Calculated properties

1. barium metaniobate (Pbam): HSE06 with spin-orbit coupling where it matters, at 300 K m*$_{DOS}$,e (HSE06) 1.66 m₀
2. La$_2$In$_3$Bi$_3$ (Pmmm): r2SCAN+rVV10 shear modulus μ 24 GPa, Young's modulus E 64 GPa